At the binary-encounter-Bethe (BEB) theory on Hartree-Fock orbitals with an ωB97M-V threshold level, gaseous AgI (name: silver monoiodide) (remark: not checked against measurements; its ionization threshold is unsure; Hartree-Fock's electronic state may differ from DFT's) shows a total electron-impact ionization cross section Q$_{ion}$(70 eV) of 11.1 Å², a total electron-impact ionization cross section Q$_{ion}$(100 eV) of 10.4 Å², a total electron-impact ionization cross section Q$_{ion}$(200 eV) of 7.96 Å², a total electron-impact ionization cross section Q$_{ion}$(500 eV) of 4.65 Å² and a total electron-impact ionization cross section Q$_{ion}$(1000 eV) of 2.82 Å².
According to HISS, O-vacancy defect near the interface of an amorphous Al$_2$O$_3$ film on amorphous InGaZnO$_4$ (1.4 Å into the amorphous Al2O3 from interface 2, at a site bonded to 3 Al) (remark: one site in one model; a metastable level in HSE06; the same calculation in HSE06 missed its lab check) has a +1/0 CTL referenced to the VBM of amorphous InGaZnO$_4$ of 3.30 eV.
At the rev-vdW-DF2 level, the elementary step CHCCC* + * → CHC* + C2* on Mo(321) (remark: this method missed its lab check) shows an energy barrier for the surface reaction from the adsorbed initial state of 0.38 eV.
At the HSE06 on r2SCAN geometries level, an O atom (bonded to 2 Ga and 2 Zn; 3.49 Å from the defect) at an O vacancy (charge +2; the missing O was bonded to 1 Ga and 2 Zn; nearest metals Zn at 2.6 Å, Zn at 2.8 Å, Zn at 2.9 Å, Ga at 2.9 Å and Ga at 3.5 Å) in a-InGaZnO$_4$ (remark: such values missed their lab check; a learned potential made the glass) shows a ¹⁷O quadrupolar coupling constant C_Q of 3.43 MHz.
According to harmonic transition-state theory on r2SCAN+rVV10//rev-vdW-DF2, Cl loss from MoO$_2$Cl$_2$* to give MoO$_2$Cl* and Cl* on the Si-terminated (112) facet of tetragonal-phase MoSi$_2$ already covered by 8.1 Cl adatoms per nm² (1.24 nm² cell) (remark: the same calculation in rev-vdW-DF2 missed its lab check on clean surfaces' barriers; the layer has a lower arrangement that the search missed; the surface itself rearranges; the layer rearranges into a higher form than its reference, and a lower one may exist; may include a further rebuilding of the surface; no saddle was found on the path; may be too fast, as any rise to the separated fragments isn't counted) has a log10 of the reactive sticking probability at 300 °C, assuming no blocking by the layer of -0.1.
According to r2SCAN-D4/SMD//B3LYP-D4, the SiON wet-etch step in which HF and H$_3$O⁺ jointly cleave the Si-O bond of the model cluster Si(NH$_2$)(OH)$_2$-OSiH$_3$ in water (3 further explicit waters, etchant at 1 mol/L, its parts already together, associative path) (remark: this method missed its lab check; probably overstates the barrier, as another protonated group would leave first) has a ΔG‡ at 25 °C (maximum rise in G from the reactants or any prior minimum) of 50.7 kJ/mol and a lg(k/s⁻¹) per bond from Eyring theory at 25 °C and c(preassociated etchant) = 1 mol/L of 3.9.
According to HSE06 on r2SCAN geometries, an In atom (bonded to 5 O; to 6 O without the defect; 2.49 Å from the defect) at an O vacancy holding one H (charge +1; as H on metal; the missing O was bonded to 3 In; nearest metals In at 2.1 Å, In at 2.3 Å, In at 2.5 Å, In at 3.1 Å and In at 3.2 Å) in a-In-Zn-O (cation ratio In:Zn = 5:1) (remark: such values missed their lab check, which had only other elements; a learned potential made the glass; the sign means little, as η is near 1) has a C_Q(¹¹⁵In) of -252 MHz.
According to rev-vdW-DF2, CH2CHCC adsorbed on Ru(10-15) (remark: this method missed its lab check) has a formation energy with CH$_4$(g) and H$_2$(g) as reference states of 2.87 eV.
According to a collision-limit estimate on CCSD(T)//PBE0-D3(BJ) with Lindemann falloff, the gas-phase reaction Al(C2H5)2Br → Al(C2H5)(CH2)Br + CH3 (remark: not checked against measurements) has a log10 of an upper bound on the rate constant in s⁻¹ at 300 °C, in 100 Pa of N$_2$ of -11.7.
At the r2SCAN+rVV10 level, Cu4 cluster adsorbed on the clean ($\bar{1}$11) surface of monoclinic HfO$_2$ (lowest heaped or upright form) shows a r$_{min}$(Cu-Cu) within the cluster of 2.25 Å, a min. distance to a surface oxygen atom of 1.86 Å, a cluster charge by Bader (QTAIM) partitioning of 0.14 e, a net spin magnetization of the cluster by Hirshfeld partitioning of 0.0 μB and a cluster–support adhesion energy, E$_{adh}$ (gas-phase cluster fixed in the adsorbed geometry as reference, positive for binding) of 4.31 eV.
According to r2SCAN+rVV10, one NH3 molecule in hydrogenated amorphous silicon carbonitride (a-SiCN:H, 39 at.% H, Si$_{36}$N$_{22}$C$_{28}$H$_{54}$ cell) (at one cell's lowest site, centred 2.51 Å from the nearest atom of the undisturbed glass, closest contact H to H 2.26 Å, at rest) (remark: the glass is a bond-switching model) has a 7th highest guest harmonic frequency in the frozen-host approximation of 340 cm^-1, a 8th highest guest harmonic frequency in the frozen-host approximation of 230 cm^-1, a 9th highest guest harmonic frequency in the frozen-host approximation of 180 cm^-1, a 10th highest guest harmonic frequency in the frozen-host approximation of 140 cm^-1, a 11th highest guest harmonic frequency in the frozen-host approximation of 110 cm^-1 and a 12th highest guest harmonic frequency in the frozen-host approximation of 100 cm^-1.
According to RPBE//rev-vdW-DF2, HI* + * → H* + I* on Si-terminated TaSi$_2$(10$\bar{1}$2), with * a surface site (remark: not checked against measurements; the surface itself rearranges) has a reaction energy with each species adsorbed separately of -1.26 eV.